{"formula": "BaF2(s)", "sg": "Fm-3m", "case": "etch reaction BaF2(s) + 2 CO(g) → BaF2(CO)2(g)", "xc": "rev-vdW-DF2//r²SCAN+rVV10", "remark": "only r2SCAN+rVV10 has a lab check's verdict", "total reaction energy per atom removed [eV]": 3.23}
{"formula": "HfZrO4", "sg": "P21", "case": "Pt on Zr's site, an ordered alloy", "xc": "r2SCAN meta-GGA", "Bader charge of the Pt atom in charge state +3 [e]": 1.84, "Bader charge of the Pt atom in charge state +1 [e]": 1.79, "Bader charge of the Pt atom in charge state 0 [e]": 1.61, "Bader charge of the Pt atom in charge state -1 [e]": 1.30, "Bader charge of the Pt atom in charge state -2 [e]": 0.88, "Bader charge of the Pt atom in charge state -4 [e]": 0.01}
{"formula": "a free-standing (001) film of 6 cation layers cut from antipolar orthorhombic (Pbca) Hf0.5Zr0.5O2", "case": "indexed on a 10.0 × 5.2 × 5.1 Å cell, Hf and Zr in alternate planes, bare, doped with 2 Y for Hf and 1 O vacancy per 53 Å² cell, dopants in the second cation layer", "xc": "r²SCAN+rVV10", "remark": "this method missed its lab check; includes a lasting rearrangement of the host; includes a rearrangement of a face with the dopants in the middle", "yttrium segregation energy with respect to the slab center (negative values favor segregation) [eV per Y]": -0.531}
{"formula": "shorted PbTiO3-based FeCAP (P4mm phase, (001) orientation) with Cr(001) electrodes", "case": "16 cation planes thick, ending in TiO2 below and PbO above, bcc Cr strained to fit the film, abrupt single-domain model, polarized toward the top interface, planes counted from the interface that the polarization points away from", "xc": "r²SCAN+rVV10", "remark": "not checked against measurements", "layer-resolved density of states at EF for cation layer 1 [per eV per cation]": 0.20, "layer-resolved density of states at EF for cation layer 2 [per eV per cation]": 0.0046, "layer-resolved density of states at EF for cation layer 3 [per eV per cation]": 0.0042, "layer-resolved density of states at EF for cation layer 4 [per eV per cation]": 0.00012, "layer-resolved density of states at EF for cation layer 5 [per eV per cation]": 0.00020, "layer-resolved density of states at EF for cation layer 6 [per eV per cation]": 1.3e-05}
{"formula": "cyclo[CCCH2CH2CCH(O)CH2CH2]* + O* → cyclo[CCCH2CH2CH(O)CCH2CH]* + OH* on Ir(100)", "xc": "rev-vdW-DF2", "remark": "this method missed its lab check", "ΔE‡ from the separately adsorbed reactants [eV]": 1.66}
{"formula": "rutile TiO2, clean (110) surface", "case": "ordered monolayer of the thiol C6HF5S (R-SH → RS* + H*, R = pentafluorophenyl, H* on a surface anion)", "xc": "rev-vdW-DF2", "remark": "not checked against measurements; sensitive to the slab's thickness; a small difference, which magnifies errors", "differential reaction energy per molecule from 2.09 to 2.61 molecules/nm² (negative = favorable) [eV]": -0.2}
{"formula": "(Be, Ge)-codoped w-AlN with Be on 25% and Ge on 25% of cation sites", "case": "stress-free, one quasi-random Al24Be12Ge12N48 cell, uniform polarization reversal through the layered hexagonal structure", "xc": "GGA-PBEsol", "remark": "the same calculation in r2SCAN+rVV10 missed its lab check; real films switch at far lower fields", "intrinsic coercive field for forward switching, from the steepest slope of the energy path [MV/cm]": 34.5, "backward-switching intrinsic Ec, from the steepest gradient of the energy–polarization path [MV/cm]": 33.8}
{"formula": "In-Zn-O in the amorphous phase (In:Zn at. ratio 1:3)", "case": "Zn atom (bonded to 4 O; 3.31 Å from the defect) at an O vacancy (charge +2; the missing O was bonded to 1 In and 4 Zn; nearest metals Zn at 2.0 Å, Zn at 2.1 Å, Zn at 2.3 Å, In at 2.4 Å and Zn at 3.0 Å)", "xc": "HSE06 on r²SCAN geometries", "remark": "such values missed their lab check; a learned potential made the glass; includes a lasting rearrangement of the glass", "⁶⁷Zn C_Q [MHz]": 14.1}
{"formula": "SiMe3(NMe2) adsorbed on bare amorphous HfO2", "case": "coverage 0.84 per nm², intact", "xc": "ωB97M-V//r²SCAN+rVV10", "remark": "not checked against measurements; one small patch, and a learned potential made the glass", "electronic adsorption energy ΔE_ads, exothermic negative [eV]": -1.91}
{"formula": "the gas-phase protolysis WH3F3 + H2 → WH4F2 + HF", "xc": "transition-state theory with Eckart tunneling on ωB97M-V//ωB97X-D3(BJ)", "remark": "this method missed its lab check on rates", "log10(k∞/k_coll) at 100 °C": -19.4, "log10(k∞/k_coll) at 200 °C": -16.1, "log10(k∞/k_coll) at 300 °C": -13.9, "log10(k∞/k_coll) at 400 °C": -12.4}
{"formula": "gaseous Hf(OEt)2", "case": "name: diethoxohafnium", "xc": "binary-encounter-Bethe (BEB) theory on G0W0 levels//ωB97X-D3(BJ)", "remark": "not checked against measurements", "peak electron-impact total ionization cross section (TICS) [Å²]": 21.1, "incident electron energy at maximum ionization cross section [eV]": 71}
{"formula": "amorphous InGaZnO4 generated with a cooling rate of 3 K/ps", "case": "In atom (bonded to 5 O at 2.05 to 2.36 Å), defect-free, quenched sample 6", "xc": "LAK on r²SCAN geometries", "remark": "such values missed their lab check, which had only other elements; a learned potential made the glass", "¹¹⁵In quadrupolar coupling constant C_Q [MHz]": 198}